Simulation summary

At the MS2 level, HgRb2Te (#225) (remark: doubtful: it includes the strain energy of another functional's geometry) shows an energy of formation of -0.7 eV/atom.

At the PBEsol level, GaAl3N4 (Pmn21) shows an energy of formation of -1.2 eV/atom.

At the PBEsol level, Zr4B2TeSe (#187) shows an energy of formation of -1.0 eV/atom.

At the PBEsol level, In2V3TiC2 (#156) shows an energy of formation of -0.5 eV/atom.

At the PBEsol level, Al4Se3O2 (#12) shows an energy of formation of -1.3 eV/atom.

According to RPA@r2SCAN, InAl2 (#12) (remark: doubtful: it includes the strain energy of another functional's geometry) has an energy of formation of 0.1 eV/atom.

According to OFR2, MgCaSrPSb (#36) has an energy of formation of -1.1 eV/atom.

According to MS1, Pb3SeTe2 (#15) (remark: doubtful: it includes the strain energy of another functional's geometry) has an energy of formation of -0.4 eV/atom.

At the AM05 level, GaTi3N2 (#194) (remark: doubtful: it includes the strain energy of another functional's geometry) shows an energy of formation of -1.5 eV/atom.

At the rev-vdW-DF2 level, ordered Ta2.5Nb1.5Pt (#38) (remark: doubtful: it includes the strain energy of another functional's geometry) shows an energy of formation of -0.2 eV/atom.

According to HSE06, AgNi2Ru (#166) has an energy of formation of 0.3 eV/atom.

At the r2SCAN level, CdCu2SiSe2Te2 (#5) shows an energy of formation of -0.3 eV/atom.

According to rMS-RPBEl, AlIrRuTa (#47) has an energy of formation of -0.7 eV/atom.

At the r2SCAN+rVV10 level, BiInNi2Ti2 (#122) shows an energy of formation of -0.4 eV/atom.

At the PBEsol level, TiPS (#71) shows an energy of formation of -1.2 eV/atom.

According to PET-OMAD-S (machine-learned potential), AgLu2AsSe2 (I-4m2) has an energy of formation of -0.8 eV/atom.

At the HSE06 level, PtCo3 (Pm-3m) shows an energy of formation of -0.4 eV/atom.

At the LDA level, VMgCaI6 (#149) shows an energy of formation of -1.4 eV/atom.

At the MS-B86bl level, SeO2 (#92) shows an energy of formation of -0.5 eV/atom. Experimentally, SeO2 (P42/mbc) has a formation enthalpy of -225.35 kJ/mol (298 K).

At the LDA+SOC level, IrLaH6 (#166) (remark: doubtful: it includes the strain energy of another functional's geometry) shows an energy of formation of -0.7 eV/atom.

According to HSE06, AlAgMg2Ba (#107) has an energy of formation of -0.2 eV/atom.

At the PBEsol level, ordered W0.5Mo0.5Rh (#139) shows an energy of formation of -0.2 eV/atom.

According to r2SCAN+rVV10, Ga5In3N8 (P3m1) has an energy of formation of -0.4 eV/atom.

At the HSE06 level, Sn2CaSrS4 (#10) shows an energy of formation of -1.3 eV/atom.

According to LDA, PtK2SeS (#15) has an energy of formation of -1.0 eV/atom.

According to LDA, BaYSe2F (P4/mmm) (remark: doubtful: it includes the strain energy of another functional's geometry) has an energy of formation of -2.6 eV/atom.

According to PBEsol, Hg2Cd3Se4Te (#8) has an energy of formation of -0.4 eV/atom.

According to HSE06, Mo2SrBaO8 (#6) has an energy of formation of -2.5 eV/atom.

At the PBEsol level, CrWV2Ta2 (#99) shows an energy of formation of 0.0 eV/atom.

At the N12 level, RhSrGe3 (#107) shows an energy of formation of -0.6 eV/atom.

According to SevenNet-0 (machine-learned potential), Hf2Rh2AsP (P-4m2) has an energy of formation of -0.9 eV/atom.

At the rVV10 level, Sn2ZrS2Se4 (#156) shows an energy of formation of -0.7 eV/atom.